Sr2CuTiSe5 (No. 36); r2SCAN meta-GGA; field gradient Vzz (Cu): -1.91 ×10²¹ V/m²; field gradient's asymmetry (Cu): 0.86; quadrupole coupling size (Cu): 10.1 MHz; highest NQR line (Cu): 5.66 MHz; field gradient Vzz (Ti): -3.61 ×10²¹ V/m²; field gradient's asymmetry (Ti): 0.18
GaCrTe3 (No. 11); r2SCAN+rVV10; field gradient Vzz (Ga): 6.25 ×10²¹ V/m²; field gradient's asymmetry (Ga): 0.69; quadrupole coupling size (Ga): 25.9 MHz; highest NQR line (Ga): 13.9 MHz; field gradient Vzz (Cr): 2.75 ×10²¹ V/m²; field gradient's asymmetry (Cr): 0.40
Rb2AmTe3O12 (No. 166); r2SCAN meta-GGA; field gradient Vzz (Rb): -0.63 ×10²¹ V/m²; field gradient's asymmetry (Rb): 0.00; quadrupole coupling size (Rb): 2.02 MHz; highest NQR line (Rb): 1.01 MHz; field gradient Vzz (Te): -18.3 ×10²¹ V/m²; field gradient's asymmetry (Te): 0.27
Hf2ZrGaN (No. 63); r2SCAN meta-GGA; field gradient Vzz (N): 0.82 ×10²¹ V/m²; field gradient's asymmetry (N): 0.81; quadrupole coupling size (N): 0.405 MHz; highest NQR line (N): 0.386 MHz
SrLaAsS (R3m); r2SCAN+rVV10; field gradient Vzz (Sr): -0.31 ×10²¹ V/m²; field gradient's asymmetry (Sr): 0.00; quadrupole coupling size (Sr): 2.26 MHz; highest NQR line (Sr): 0.376 MHz; field gradient Vzz (La): 2.97 ×10²¹ V/m²; field gradient's asymmetry (La): 0.00
CrPd4PtP (No. 123); r2SCAN meta-GGA; field gradient Vzz (Cr): -1.13 ×10²¹ V/m²; field gradient's asymmetry (Cr): 0.00; quadrupole coupling size (Cr): 4.10 MHz; highest NQR line (Cr): 2.05 MHz; field gradient Vzz (P): 1.28 ×10²¹ V/m²; field gradient's asymmetry (P): 0.00
TbMoO4Cl (No. 12); r2SCAN meta-GGA; field gradient Vzz (Mo): 7.87 ×10²¹ V/m²; field gradient's asymmetry (Mo): 0.12; quadrupole coupling size (Mo): 4.19 MHz; highest NQR line (Mo): 1.25 MHz; field gradient Vzz (Cl): 3.81 ×10²¹ V/m²; field gradient's asymmetry (Cl): 0.44
La3BiPN (No. 11); r2SCAN+rVV10; field gradient Vzz (N): -1.36 ×10²¹ V/m²; field gradient's asymmetry (N): 0.24; quadrupole coupling size (N): 0.674 MHz; highest NQR line (N): 0.546 MHz
V12Ga3Sb (No. 47); r2SCAN meta-GGA; field gradient Vzz (Sb): 2.74 ×10²¹ V/m²; field gradient's asymmetry (Sb): 0.23; quadrupole coupling size (Sb): 36.0 MHz; highest NQR line (Sb): 10.7 MHz
Ba2NdMoO6 (No. 2); r2SCAN+U; field gradient Vzz (Ba): -2.72 ×10²¹ V/m²; field gradient's asymmetry (Ba): 0.78; quadrupole coupling size (Ba): 15.5 MHz; highest NQR line (Ba): 8.52 MHz; field gradient Vzz (Mo): 6.63 ×10²¹ V/m²; field gradient's asymmetry (Mo): 0.11
LaYIn3 (No. 63); r2SCAN meta-GGA; field gradient Vzz (La): 2.56 ×10²¹ V/m²; field gradient's asymmetry (La): 0.36; quadrupole coupling size (La): 12.8 MHz; highest NQR line (La): 2.70 MHz; field gradient Vzz (Y): 2.32 ×10²¹ V/m²; field gradient's asymmetry (Y): 0.26
Lu2Zr2O7 (No. 12); r2SCAN meta-GGA; field gradient Vzz (Lu): -16.7 ×10²¹ V/m²; field gradient's asymmetry (Lu): 0.34; quadrupole coupling size (Lu): 1413 MHz; highest NQR line (Lu): 299 MHz; field gradient Vzz (Zr): -5.19 ×10²¹ V/m²; field gradient's asymmetry (Zr): 0.55